DFT results

[r²SCAN+rVV10] AlMe2Cl adsorbed on hydroxylated wurtzite ZnO(10-10), with 3.0 terminal OH, 3.0 bridging OH and 3.0 H2O per nm², not dissociated, surface concentration 0.75E14 cm-2 (remark: not checked against measurements; a bond of the surface opens): energy of adsorption from one-half of an isolated [(CH3)2AlCl]2 molecule = -1.36 eV
[r²SCAN+rVV10] AlCl3 adsorbate on a bare m-HfO2(001) slab, not dissociated, surface concentration 0.95E14 cm-2 (remark: not checked against measurements; the surface is metastable, as it has a lower form; at best metastable, as a reacted form is lower in r2SCAN+rVV10): E_ads (vs. ½ Al2Cl6) = -2.93 eV
[rev-vdW-DF2 on r²SCAN+rVV10 geometries] one O2 molecule on free-standing monolayer 1H-WSe2 with two Se vacancies, one in each face and as close as they can be (remark: r2SCAN+rVV10 missed its lab check on the few such cases measured; the molecule can also react with the sheet): physisorption binding energy Eb (negative for a bound state) = -0.172 eV
[RPBE-D3(0) on r²SCAN+rVV10 geometries] one N2 molecule on free-standing monolayer 1H-MoS2 with one S vacancy in the upper face (remark: r2SCAN+rVV10 missed its lab check on the few such cases measured): adsorption energy (in its physisorption well on the upper side, negative if bound) = -0.156 eV
[RPBE-D3//r²SCAN+rVV10] BH3 adsorbed on clean Si(100)-(2×2), primitive cell, buckled dimers, not dissociated, surface concentration 0.85E14 cm-2 (remark: the same calculation in r2SCAN+rVV10 missed its lab check; partly dissociated, with a bond stretched by over 18%): E_ads (vs. ½ B2H6) = -0.81 eV
[RPBE-D3//r²SCAN+rVV10] AlMe2Cl adsorbed on Ge(111), with one Cl on each top Ge atom, coverage 0.80 per nm², intact (remark: not checked against measurements): energy of adsorption from one-half of an isolated [(CH3)2AlCl]2 molecule = 0.24 eV
[HSE06-D3(BJ) on r²SCAN+rVV10 geometries] one Ne atom on free-standing graphene with a divacancy whose 4 rim atoms are replaced by O (remark: r2SCAN+rVV10 missed its lab check on the few such cases measured): physisorption binding energy Eb (negative for a bound state) = -0.032 eV
[RPBE on rescaled rev-vdW-DF2 geometries] N/Cu(111), 2.0 N/nm², most stable site (remark: the same calculation in rev-vdW-DF2 missed its lab check on pure metals): nitrogen adsorption energy ΔE_ads referenced to NH3(g) − 3/2 H2(g) (negative values are exothermic) = 2.51 eV
[rev-vdW-DF2//r²SCAN+rVV10] AlMe3 adsorbed on GaN(10-10), with one NH2 on each top Ga and one H on each top N, not dissociated, surface concentration 1.01E14 cm-2 (remark: not checked against measurements): adsorption energy relative to ½ Al2Me6 = -0.88 eV
[RPBE on rescaled rev-vdW-DF2 geometries] atomic nitrogen adsorbed on the aluminum-terminated (100) surface of RuAl, 1.4 N/nm², most stable site (remark: the same calculation in rev-vdW-DF2 missed its lab check on pure metals): nitrogen adsorption energy ΔE_ads referenced to NH3(g) − 3/2 H2(g) (negative values are exothermic) = 0.65 eV
[RPBE//r²SCAN+rVV10] H-covered AlN(000-1), reaction InCH3(g) → InCH3* (adsorption of a growth species), H on three top atoms in four, 1.00 nm² cell (remark: not checked against measurements): adsorption energy (negative if bound) = -0.36 eV
[r²SCAN+rVV10] H-passivated InP(001) 2×2 surface, reaction InCl(g) → InCl* (adsorption of a growth species), one H on each dimer, 1.39 nm² cell (remark: not checked against measurements): adsorption energy (negative if bound) = -1.07 eV
[rev-vdW-DF2//r²SCAN+rVV10] AlCl3 adsorbed on α-cristobalite SiO2(101) with 2.4 OSiMe3 and 2.4 OH per nm², coverage 0.61 per nm², intact (remark: not checked against measurements; distant slab atoms move, so it may depend on the cell's size; one of several forms of this termination): E_ads (vs. ½ Al2Cl6) = -0.72 eV
[RPBE-D3(0) on r²SCAN+rVV10 geometries] one He atom on free-standing pristine monolayer 1T-HfS2 (remark: r2SCAN+rVV10 missed its lab check on the few such cases measured): physisorption binding energy Eb (negative for a bound state) = -0.026 eV
[RPBE on rescaled rev-vdW-DF2 geometries] atomic N on the Mo(110) surface, 1.8 N atoms/nm², most stable site (remark: the same calculation in rev-vdW-DF2 missed its lab check on pure metals): nitrogen adsorption energy ΔE_ads referenced to NH3(g) − 3/2 H2(g) (negative values are exothermic) = -0.62 eV
[rev-vdW-DF2] silicon atom adsorbed on the Al/Ni termination of NiAl(110), 1.4 Si/nm², most stable site (remark: this method missed its lab check on pure metals): adsorption energy (Si taken from solid Si, negative if exothermic) = 0.28 eV
[ωB97M-V//r²SCAN+rVV10] AlCl3 adsorbed on fluorinated bixbyite In2O3(111), with 3.4 bridging F per nm², coverage 0.56 per nm², intact (remark: not checked against measurements; a bond of the surface opens): E_ads (vs. ½ Al2Cl6) = -2.15 eV
[RPBE-D3(0) on r²SCAN+rVV10 geometries] single H2S molecule on a free-standing h-BN monolayer with a pore formed by removing one six-membered ring and passivating each of the 6 edge atoms with one H (remark: r2SCAN+rVV10 missed its lab check on the few such cases measured): physisorption binding energy Eb (negative for a bound state) = -0.231 eV
[rev-vdW-DF2] boron atom adsorbed on the Co/Si termination of CoSi(100), 1.3 B/nm², most stable site (remark: this method missed its lab check on pure metals; the clean slab may be magnetic; run without spin, though it may be magnetic): boron adsorption energy ΔE_ads referenced to BH3(g) − 3/2 H2(g) (negative values are exothermic) = 0.06 eV
[ωB97M-V//r²SCAN+rVV10] AlMe3 adsorbed on chlorinated rutile TiO2(110), with 2.6 terminal Cl and 2.6 bridging Cl per nm², not dissociated, surface concentration 0.87E14 cm-2 (remark: not checked against measurements; depends on the slab's thickness; at best metastable, as a reacted form is lower in r2SCAN+rVV10): adsorption energy relative to ½ Al2Me6 = -0.80 eV
[r²SCAN+rVV10] AlMe2Cl adsorbed on Si0.5Ge0.5(100)-(2×1), with one H on each dimer atom, not dissociated, surface concentration 0.82E14 cm-2 (remark: not checked against measurements; one random arrangement of the alloy): energy of adsorption from one-half of an isolated [(CH3)2AlCl]2 molecule = 0.07 eV
[ωB97M-V//r²SCAN+rVV10] AlMe2Cl adsorbed on diamond(111), with one H on each top C atom, coverage 1.14 per nm², intact (remark: not checked against measurements): energy of adsorption from one-half of an isolated [(CH3)2AlCl]2 molecule = 0.15 eV
[rev-vdW-DF2 on r²SCAN+rVV10 geometries] one He atom on free-standing graphene with a divacancy whose 4 rim atoms are replaced by N (remark: r2SCAN+rVV10 missed its lab check on the few such cases measured): physisorption binding energy Eb (negative for a bound state) = -0.030 eV
[BEEF-vdW on rescaled rev-vdW-DF2 geometries] atomic N on the Si-terminated tetragonal MoSi2(112) surface, 1.2 N/nm², most stable site (remark: the same calculation in rev-vdW-DF2 missed its lab check on pure metals): nitrogen adsorption energy ΔE_ads referenced to NH3(g) − 3/2 H2(g) (negative values are exothermic) = -0.01 eV
[optB88-vdW] BH3 adsorbed on bare C54-TiSi2(001), coverage 0.64 per nm², intact (remark: not checked against measurements; may include a relaxation of the slab itself; the thin slab distorts; the surface is metastable, as it has a lower form; a bond of the surface opens): E_ads (vs. ½ B2H6) = -1.22 eV
[RPBE on rescaled rev-vdW-DF2 geometries] atomic H on the Ir(100) surface, 1.7 H atoms/nm², most stable site (remark: the same calculation in rev-vdW-DF2 missed its lab check on pure metals; the real surface reconstructs, unlike this one; not fully relaxed): E_ads(H) vs. ½ H2(g) (exothermic if < 0) = -0.51 eV
[r²SCAN+rVV10] AlMe2Cl adsorbed on hydroxylated MgO(111), with 13.1 bridging OH per nm², coverage 1.09 per nm², intact (remark: not checked against measurements): energy of adsorption from one-half of an isolated [(CH3)2AlCl]2 molecule = -1.34 eV
[RPBE-D3//r²SCAN+rVV10] AlMe3 adsorbed on fluorinated α-Al2O3(0001), with 15.3 bridging F per nm², coverage 0.73 per nm², intact (remark: not checked against measurements): adsorption energy relative to ½ Al2Me6 = 0.03 eV
[ωB97M-V//r²SCAN+rVV10] AlMe2Cl adsorbed on amorphous Si3N4 with 4.3 NH2 and 4.3 NH per nm², coverage 0.86 per nm², intact (remark: not checked against measurements; one small patch, and a learned potential made the glass; the surface is metastable, as it has a lower form): energy of adsorption from one-half of an isolated [(CH3)2AlCl]2 molecule = -1.31 eV
[r²SCAN+rVV10] one H2 molecule on free-standing pristine monolayer 1H-MoSe2 (remark: r2SCAN+rVV10 missed its lab check on the few such cases measured): physisorption binding energy Eb (negative for a bound state) = -0.030 eV
[HSE06-D3//r²SCAN+rVV10] AlMe3 adsorbed on bare bixbyite Y2O3(111), coverage 0.52 per nm², intact (remark: not checked against measurements): adsorption energy relative to ½ Al2Me6 = -2.57 eV
[ωB97M-V//r²SCAN+rVV10] AlCl3 adsorbed on bare Cu2O(111), coverage 0.81 per nm², intact (remark: not checked against measurements; distant slab atoms move, so it may depend on the cell's size; the surface is metastable, as it has a lower form): E_ads (vs. ½ Al2Cl6) = -3.21 eV